Simulation summary

With r2SCAN+U, we obtain for NiV9O15 (P-1) a Ni local moment of -1.63 Bohr magnetons. Calculations on SrMn(PO4)2 (C2/m) with r2SCAN+U yield a 11 component of the elastic stiffness tensor in Voigt notation of 134 GPa, a 12 component of the elastic stiffness tensor in Voigt notation of 59.6 GPa, a 13 component of the elastic stiffness tensor in Voigt notation of 27.7 GPa, a 22 component of the elastic stiffness tensor in Voigt notation of 260 GPa, a 23 component of the elastic stiffness tensor in Voigt notation of 63.1 GPa and a 33 component of the elastic stiffness tensor in Voigt notation of 135 GPa.